DFT results

ωB97X-D3(BJ) run on gaseous Cr(C2Me2)(CO)4, name: (2-butyne)tetracarbonylchromium finished: min. Cr-C distance (centre to ligand) = 1.872 Å, largest Cr–C separation between centre and ligand = 1.963 Å, smallest C–Cr–C valence angle = 86 °, maximum C-Cr-C angle = 166 °, smallest C-Cr-C2Me2 angle = 97 degrees, largest C-Cr-C2Me2 angle = 129 degrees
ωB97X-D3(BJ) run on gaseous Cr(CO)4(NCMe), name: (acetonitrile)tetracarbonylchromium finished: min. Cr-C distance (centre to ligand) = 1.831 Å, largest Cr–C separation between centre and ligand = 1.906 Å, interatomic distance d(Cr-N) = 2.049 Å, smallest C–Cr–C valence angle = 88 °, maximum C-Cr-C angle = 175 °, smallest angle subtended at chromium by its carbon and nitrogen neighbours = 92 °